crystal, space group, theory, remark, result
MgPtAg, "C2/m, No. 12", r2SCAN, -, "ħω_p 6.68 eV; Fermi-surface rms average of vF 9.92 ×10⁵ m/s; bulk resistivity × electron mean free path 11.4 ×10⁻¹⁶ Ω m²; minimum unscreened plasma frequency 6.50 eV; ωp,max 6.85 eV; product of resistivity and electron mean free path along the most favourable axis 10.6 ×10⁻¹⁶ Ω m²"
CsAgPb2Cl6, "P1, No. 1", r2SCAN+rVV10, -, V/N 30.9 Å3/atom
Ba7Pd5, C2/m, r2SCAN, -, "ħω_p 2.25 eV; Fermi-surface rms average of vF 3.85 ×10⁵ m/s; bulk resistivity × electron mean free path 39.2 ×10⁻¹⁶ Ω m²; minimum unscreened plasma frequency 1.88 eV; ωp,max 2.56 eV; product of resistivity and electron mean free path along the most favourable axis 32.2 ×10⁻¹⁶ Ω m²"
Cs3FeF6, "Fm-3m, No. 225", r2SCAN+U, -, magnetization M 0.00 μB per atom
Sc3AsSe2, Immm, r2SCAN, "metallic, and in good metals electrons carry most of the heat", Pugh's ductility index (B/G) 1.64; longitudinal sound velocity 5.63 km/s; vt 3.26 km/s; average elastic wave velocity vm 3.62 km/s; Debye temp. 394 K; theoretical minimum κL 0.90 W/(m·K)
protactinium tetrabromide, "I4_1/amd, No. 141", r2SCAN+rVV10, -, minimum protactinium–bromine bond distance d_min 2.83 Å
C24H20I8N2, P-1, r2SCAN+rVV10, -, average volume of carbon atoms by Bader partitioning 10.3 Å³; average volume of hydrogen atoms by Bader partitioning 6.2 Å³; average volume of nitrogen atoms by Bader partitioning 11.1 Å³; average volume of iodine atoms by Bader partitioning 47.1 Å³
BaCaAuBi, F-43m, r2SCAN+rVV10, -, electron effective mass m* 0.15 mₑ
Ti2P, I4/mmm, r2SCAN, -, stiffness coefficient c11 230 GPa; stiffness coefficient c12 129 GPa; stiffness coefficient c13 97.4 GPa; stiffness coefficient c33 330 GPa; stiffness coefficient c44 84.5 GPa; stiffness coefficient c66 119 GPa
Ca2Au3In4Ge2, "Cmmm, No. 65", r2SCAN, -, reflectivity (450 nm) 58 %; reflectivity (550 nm) 56 %; reflectivity (633 nm) 55 %; reflectivity (650 nm) 56 %
V5P6O24Te, "P1, No. 1", HSE06, -, calculated VBM–CBM gap 0.30 eV
C14H15BrN2O2, "C2, No. 5", HSE06, -, calculated VBM–CBM gap 3.87 eV
La3SeS2, "P-3m1, No. 164", r2SCAN+rVV10, -, average volume of lanthanum atoms by Bader partitioning 22.9 Å³; average volume of selenium atoms by Bader partitioning 32.2 Å³; average volume of sulfur atoms by Bader partitioning 28.1 Å³
Sr2HfTaO6, "Fm-3m, No. 225", r2SCAN, -, stiffness coefficient c11 385 GPa; stiffness coefficient c12 87.3 GPa; stiffness coefficient c44 64.3 GPa
(O2)PtF6, "R-3, No. 148", HSE06, -, calculated VBM–CBM gap 0.07 eV
Na3Pu4O12, "P-1, No. 2", HSE06, -, calculated VBM–CBM gap 2.16 eV
Ca3ScAl8, "P3m1, No. 156", r2SCAN, -, 3d-projected local density of states at the Fermi level per eV per calcium atom 0.44; 3d-projected local density of states at the Fermi level per eV per scandium atom 1.07; 3p-projected local density of states at the Fermi level per eV per aluminum atom 0.31
Hf5GaSn3, "P6_3/mcm, No. 193", r2SCAN, -, V/N 20.6 Å3/atom
PbYInCl6, "P-31c, No. 163", r2SCAN+rVV10, -, energy above the convex hull 55 meV per atom; cohesive energy 3.87 eV atom⁻¹; volumetric mass density 3.59 g/cc; formation energy per atom including spin-orbit coupling -1.832 eV atom⁻¹
RbYbCl3, "P6_3/mmc, No. 194", r2SCAN+rVV10, -, minimum ytterbium–chlorine bond distance d_min 2.70 Å; minimum rubidium–chlorine bond distance d_min 3.60 Å
hafnium pyrophosphate, "P2_1/c, No. 14", r2SCAN, -, calculated minimum direct band gap 5.88 eV; calculated band gap with SOC 5.81 eV
MgAu8Sn2, "Immm, No. 71", r2SCAN, -, main component Vzz of the EFG tensor at Mg 0.25 ×10²¹ V/m²; EFG asymmetry parameter η at the Mg site 0.86; Mg quadrupolar coupling magnitude 1.18 MHz; position of the highest-frequency peak in the magnesium NQR spectrum 0.320 MHz; main component Vzz of the EFG tensor at Sn -3.63 ×10²¹ V/m²; EFG asymmetry parameter η at the Sn site 0.49
Zr3MnSi2, Pnma, r2SCAN, -, main component Vzz of the EFG tensor at Mn 2.94 ×10²¹ V/m²; EFG asymmetry parameter η at the Mn site 0.22; Mn quadrupolar coupling magnitude 23.5 MHz; position of the highest-frequency peak in the manganese NQR spectrum 6.98 MHz
KMn(PO4)2, "P-1, No. 2", r2SCAN+U, -, magnetization M 0.17 μB per atom